Simulation summary

| crystal | space group | system | method | result |
|---|---|---|---|---|
| FeNi3 | No. 139 | Pt_Ni defect (site 1 of 2), 1 in every 24 substituted | GGA-PBEsol | substitutional energy -0.19 eV |
| Hf5ZrN6 | P31m | neutral Hf vacancy (site 2 of 2), 36-atom cell, from the pure elements | PET-OMat-S (machine-learned potential) | E_form 3.57 eV |